| crystal | system | method | remark | ε(-1/-2) − E_VBM, Al₀.₅Ga₀.₅N [eV] | trap depth below the Al₀.₅Ga₀.₅N conduction band edge, -1/-2 transition [eV] | ε(-2/-3) − E_VBM, GaN [eV] | trap depth below the GaN conduction band edge, -2/-3 transition [eV] | ε(-2/-3) − E_VBM, Al₀.₅Ga₀.₅N [eV] | trap depth below the Al₀.₅Ga₀.₅N conduction band edge, -2/-3 transition [eV] |
|---|---|---|---|---|---|---|---|---|---|
| near-interface V_Al in a pseudomorphic Al₀.₅Ga₀.₅N/GaN(0001) heterostructure | 1.6 Å from interface 1 toward the Al₀.₅Ga₀.₅N interior, Ga-face ((0001)) GaN abutting Al₀.₅Ga₀.₅N, 4 N neighbour shell | hybrid DFT (HSE06) | one site in one model; this method missed its lab check | 2.07 | 2.08 | 2.12 | 1.09 | 2.44 | 1.71 |